Simulation summary

* bare Si(001)-2×1 in a supercell containing four dimers, reaction Si2H6(g) → SiH3* + SiH3* (dissociative adsorption; the two halves go to facing atoms of two dimer rows) at whichever two nearby dimer atoms give the lowest path (bare Si and bare Si), 1.18 nm² cell: r²SCAN+rVV10 (remark: not checked against measurements) adsorption energy before reaction (negative if bound) -0.63 eV, reaction energy at the most stable site found, from separated reactants to product -2.58 eV
* α-cristobalite SiO₂(101) surface with 4.9 single silanols/nm², etch step (*O)3Si(SH) + HF(g) → (*O)3SiF + H2S(g) (HF replacing SH), 1.63 nm² cell: rev-vdW-DF2//r²SCAN+rVV10 (remark: not checked against measurements) reactant adsorption energy (negative if bound) -0.49 eV, overall reaction energy (isolated reactants to isolated products) -0.62 eV, reaction energy E_rxn (separated reactants to separated products, best of the sites sampled) -0.72 eV, reaction energy from separated reactants to adsorbed products -0.87 eV, desorption energy E_des of the volatile product 0.25 eV
* Ge(111)-H surface, reaction SiH2Cl2(g) + H* → SiH2Cl* + HCl(g) (exchange with a surface group; the two bonds swap partners) at a surface Ge atom, 1.25 nm² cell: ωB97M-V//r²SCAN+rVV10 with a CCSD(T) cluster correction (remark: not checked against measurements) adsorption energy before reaction (negative if bound) -0.27 eV, reaction energy ΔE, separated reactants → separated products 0.44 eV, reaction energy from separated reactants to adsorbed products, before desorption 0.23 eV, desorption energy of the gas-phase product 0.21 eV
* Cl-terminated Si₀.₅Ge₀.₅(100)-(2×1) surface with one Cl per dimer atom, etch step (*Ge)(*Si)SiCl2 + HCl(g) → (*Ge)SiCl3 + *SiH (HCl breaking the Si-Si back bond; once the site has reacted with 1 Cl2), 1.22 nm² cell: HSE06-D3(BJ)//r²SCAN+rVV10 with a ωB97M-V cluster correction (remark: not checked against measurements; includes the strain of a crowded layer; one random arrangement of the alloy) adsorption energy before reaction (negative if bound) -0.17 eV, reaction energy ΔEr from the isolated reactants to the product -1.20 eV
* β-Si3N4(0001) with 6.0 NH2 and 6.0 NH per nm², etch step (*N)2(*NH)Si(NH2) + H2O(g) → (*N)2Si(NH2)(OH)···*NH2 (H2O adding across the Si-N back bond (to *NH)), 1.50 nm² cell: HSE06-D3(BJ)//r²SCAN+rVV10 (remark: not checked against measurements) adsorption energy before reaction (negative if bound) -0.41 eV, reaction energy ΔEr from the isolated reactants to the product 1.00 eV
* clean monoclinic ZrO₂(1̄11) surface, ligand transfer O* + Hacnac → O-H* + acnac* (acnac = 4-iminopent-2-en-2-olate), which hands acnac to a top Zr atom (originally bonded to 6 O), 1.33 nm² cell: ωB97M-V//r²SCAN+rVV10 (remark: not checked against measurements) adsorption energy before reaction (negative if bound) -2.20 eV, reaction energy ΔEr from the isolated reactants to the product -2.32 eV, reaction energy (from the separated reactants to the product, in the surface's lowest form found) -2.55 eV
* clean surface of amorphous HfO₂, ligand transfer O* + COCl2 → O-COCl* + Cl*, which hands Cl to a top Hf atom (originally bonded to 5 O), 1.19 nm² cell: r²SCAN+rVV10 (remark: not checked against measurements; one patch of a glass that a learned potential made) adsorption energy before reaction (negative if bound) -1.12 eV, reaction energy ΔEr from the isolated reactants to the product -3.33 eV, reaction energy from the separated reactants to the product, at the best site found -3.86 eV
* H-terminated Si(001)-(2×1) except at the reaction site, reaction SiH2Cl2(g) → SiH2Cl* + Cl* (dissociative adsorption; SiH2Cl goes to the C atom and Cl to the Si atom) at the two atoms of one dimer (bare Si and bare C), 2.36 nm² cell: r²SCAN+rVV10 (remark: not checked against measurements) adsorption energy before reaction (negative if bound) -0.40 eV, overall reaction energy, from the separated reactants to the product -2.29 eV